Simulation summary

Be2Zr (space group P6/mmm) | LDA | density of states within about 0.2 eV of the Fermi level: 0.670 states/eV per atom | mean Fermi velocity: 3.836 10⁵ m/s